Compound; System; Theory; Remark; Result
rhombohedral InGaZnO4 (R3m) with Ta substituting for 25% of the In (3.1×10²¹ dopants per cm³); crystal with separate Ga and Zn layers, neutral dopants in a periodic supercell, undoped r2SCAN lattice parameters, without SOC; LAK on r2SCAN geometries; the same calculation in HSE06 missed its lab check; "m_opt,∥c (undoped host, RBA, matched electron concentration) 0.960 m_0; optical effective mass normal to c of the undoped host at the same electron density in the rigid-band approximation 0.555 m_0"
clean monoclinic HfO2(001) surface; "etch step *HfF2 + HF(g) → *HfF2-F + H (on 1 O) (HF splitting its H-F bond; once the site has reacted with 2 HF), A = 1.06 nm² per surface cell"; r2SCAN+rVV10; "the saddle covers only a later part of the step; the saddle may be that of another motion; the surface is metastable, as it has a lower form"; "q_Bader(O, reacting atom) at the TS -1.35 e; q_Bader(Hf, reacting atom) at the TS 2.75 e; q_Bader(F, reacting atom) at the TS -0.81 e; q_Bader(H, reacting atom) at the TS 0.63 e"
gaseous C6H5F⁺; doublet, cation of: fluorobenzene; ωB97X-D3(BJ); -; zero-point vibrational energy 2.511 eV
bare (001) face of TiSi2 in the C54 structure (Strukturbericht notation); "reaction [C2H5O]* + MoO2Cl2 → Cl* + [C2H5O]MoO2Cl at a full inhibitor layer of ethanol (bound by EtOH → C2H5O* + H*; 5.1 per nm²), slab cell with a surface area of 1.57 nm²"; optB88-vdW//r2SCAN+rVV10; "not checked against measurements; other bonds change too; the slab has a lower form"; "final-state energy with products adsorbed, relative to reactants at infinite separation -0.67 eV; reaction energy including product desorption, relative to the separated reactants 0.03 eV"
amorphous InGaZnO4; "Zn atom (neighbours O at 1.96, 1.97, 1.97 and 2.08 Å; H at 1.73 Å; nearest metal Zn at 2.79 Å; 1.73 Å from the defect) at interstitial H (charge 0; as H on metal; nearest metals Zn at 1.7 Å, Zn at 1.8 Å, In at 2.4 Å, Zn at 2.5 Å and In at 3.2 Å)"; r2SCAN; "a learned potential made the glass; this form is never the stable one in HSE06"; "s contribution to the local spin moment in the PAW sphere -0.008 electrons; l = 1 projected spin population in the atom's PAW augmentation sphere 0.000 electrons; on-site d spin population (PAW sphere) 0.064 electrons"
the gas-phase dissociative ionization e⁻ + CoCl2Br → CoCl2⁺ + Br + 2 e⁻; -; ωB97M-V//ωB97X-D3(BJ); not checked against measurements; Eth (thermochemical, 0 K) 11.80 eV
the gas-phase reaction V(OEt)4 + H2O → V(OH)(OEt)3 + EtOH; -; transition-state theory on ωB97M-V//PBE0-D3(BJ); "not checked against measurements; the barrier from the reactants' complex may be much higher"; "log10 of the rate per molecule in s⁻¹ at a co-reactant partial pressure of 100 Pa and 200 °C -0.9; log10 of the rate per molecule in s⁻¹ at a co-reactant partial pressure of 100 Pa and 300 °C -0.5; log10 of the rate per molecule in s⁻¹ at a co-reactant partial pressure of 100 Pa and 400 °C -0.2"
interstitial H near the interface of amorphous Al2O3 on amorphous In3GaZn2O8; 2.3 Å into the amorphous Al2O3 from interface 1, bonded to 1 O at charge +1, bonded to 1 Ga + 1 In at charge -1, Fermi level at the VBM of amorphous In3GaZn2O8, against H2 molecules; HISS; "one site in one model; its depth differs with its charge; not checked against measurements"; defect formation energy in charge state -1 4.23 eV
Si–Ge bond cleavage in SiH2(GeH3)-GeH3 (a cluster model of SiGe) by HF together with H3O⁺ in aqueous solution; extra explicit H2O: 3, etchant: 1 mol/L, preassociated, pathway: direct, no adduct; ωB97M-V/SMD//B3LYP-D4; "this method missed its lab check; ωB97M-V's barriers for Ge and SiGe are far above those from measured etch rates"; "overall free-energy barrier ΔG‡ (25 °C, largest climb from the reactants or any earlier minimum) 125.0 kJ/mol; decadic logarithm of the Eyring–Polanyi rate per bond in s⁻¹ at 25 °C with the pre-formed etchant complex at 1 mol dm⁻³ -9.1"
dissociative ionization of gaseous SOF3 into SOF2 + F⁺ + 2 e⁻ by electron impact; -; ωB97M-V//ωB97X-D3(BJ); not checked against measurements; Eth (thermochemical, 0 K) 18.36 eV
the gas-phase ion-pair formation e⁻ + Hf(O)H → HfO⁺ + H⁻ + e⁻; -; ωB97M-V//ωB97X-D3(BJ); not checked against measurements; Eth (thermochemical, 0 K) 9.38 eV
β-Ga2O3 (C2/m) with Se on 2.78% of the O sites (1.6×10²¹ cm⁻³); periodic array of neutral dopants, site beside 3 Ga (1 of them tetrahedral), at the undoped r2SCAN lattice, no spin-orbit coupling; HSE06 on r2SCAN geometries; not checked against measurements; "number of free charge carriers in the host bands per impurity atom 0.00; calculated undoped band-gap energy Eg0 4.149 eV"
reaction HOCH2CH2OH(g) + e⁻ → HOCHCH2OH(g) + H⁻(g); parent molecule: ethylene glycol; ωB97M-V//ωB97X-D3(BJ); not checked against measurements; Eth (thermochemical, 0 K) 3.20 eV
[Ti(C2O4)(OH)2(H2O)2](aq); "octahedral, singlet, ligand bound by 2 carboxyl O; ligand, in any protonation state: oxalate"; B3LYP-D4/C-PCM with 12 explicit outer waters; -; "mean titanium–carboxyl oxygen bond length 2.038 Å; mean titanium–oxygen distance for coordinated OH⁻ 1.806 Å; average Ti–Ow bond distance 2.120 Å; hydrogen-bond number NHB (donor: solute, acceptor: outer waters) 5; number of H-bonds accepted by the solute from the outer waters 4"
SiIOC(CH3)(CHC(CH3)(O)) adsorbed on Si-terminated CoSi2(111); -; rev-vdW-DF2; -; "Bader net charge Q_ads -1.19 e; work-function difference between the surface with and without the adsorbate, one adsorbate per 1.12 nm² -0.42 eV; highest harmonic vibrational frequency of the adsorbate 3034 cm⁻¹"
the gas-phase dissociative electron attachment e⁻ + ScCl2Br → ScCl2 + Br⁻; -; PBE0-D3(BJ)//ωB97X-D3(BJ); not checked against measurements; Eth (thermochemical, 0 K) 1.29 eV
In-Ga-Zn oxide (amorphous, 1:1:2 metal atomic ratio); Zn atom (bonded to 5 O at 2.03 to 2.09 Å), quenched sample no. 2, free of defects; r2SCAN with semicore states; "such values missed their lab check; a learned potential made the glass"; ⁶⁷Zn quadrupole coupling C_Q (eQV_zz/h) 18.2 MHz
coordination change from octahedral [SnCl2(OH)3(H2O)]⁻ to trigonal bipyramidal [SnCl2(OH)3]⁻ in aqueous medium (spin multiplicity 1 for both); balanced with H2O(l); LC-ωPBE-D3(BJ)/SMD//B3LYP-D4 with no outer waters; not checked against measurements; standard Gibbs free energy change at 25 °C -5.2 kJ/mol
free-standing 1T-PtSe2 monolayer with an Co interstitial inside the layer; -; HSE06; such values missed their lab check; "(−1/0) acceptor level above the valence band 1.38 eV; (−1/0) acceptor level below the conduction band 0.60 eV; defect level ε(0/-1) with respect to the vacuum level -4.75 eV"
single Si adatom on the Ca/Si-terminated surface of the CrB-type CaSi(001) slab; ideal bulk-truncated surface; RPBE; "the same calculation in r2SCAN missed its lab check on pure metals' adatoms; this ideal face wouldn't be stable in equilibrium"; migration energy barrier in the [100] direction 1.38 eV
free pair of neutral sulfur and tungsten atoms; lowest state found, referenced to the free atoms; scalar-relativistic Hartree-Fock; not checked against measurements; "interaction energy at a separation of 0.25 Å 10919.4 eV; interaction energy at a separation of 0.3 Å 6957.4 eV; interaction energy at a separation of 0.35 Å 4653.9 eV; interaction energy at a separation of 0.4 Å 3228.9 eV; interaction energy at a separation of 0.45 Å 2280.8 eV; interaction energy at a separation of 0.5 Å 1636.3 eV"
junction of two fcc Ir(001) electrodes with 6.8 Cl atoms per nm² between them; stacking from bottom to top, close-packed rows parallel; PBEsol+SOC + Landauer transport; "the same calculation in r2SCAN missed its lab check on sharp joins of pure metals; an idealized interface; a lower structure may exist"; "specific resistance 1.27 fΩ m²; mean reflection coefficient for electrons 71.0 %; Landauer conductance divided by cross-sectional area 0.5612 ×10¹⁵ S/m²"
the aqueous half-reaction [CrO3F2]²⁻ + H2O + 3 H⁺ + 3 e⁻ ⇌ [CrF2(OH)3(H2O)]²⁻; -; PBE0-D3(BJ)/SMD//B3LYP-D4 with no outer waters; "the same calculation in ωB97M-V/SMD missed its lab check; the method's mean absolute error on like measurements is 0.38 V"; standard-state reduction potential referenced to SHE 1.25 V
Mg and Mo co-doped wurtzite GaN (6.25% and 2.08% of cation sites, respectively); σ = 0, monodomain, single SQS configuration, Ga44Mg3MoN48; LDA; not checked against measurements; "C11 343 GPa; C12 135 GPa; C13 100 GPa; C33 367 GPa; C44 89 GPa"